Calculated properties

Within r2SCAN+rVV10, C12H10Cd2N16 in P-1, no. 2 is found to have an electrons per atom (filled shells, H 1s) of 0.7 and a band centre from the valence band top (filled shells, H 1s) of -6.47 eV. Au2Y5Te2 in Cmce, no. 64 was studied in r2SCAN+rVV10, where its nearest neighbours (Y–Au) equals 2.97 Å and its nearest neighbours (Y–Te) equals 3.17 Å.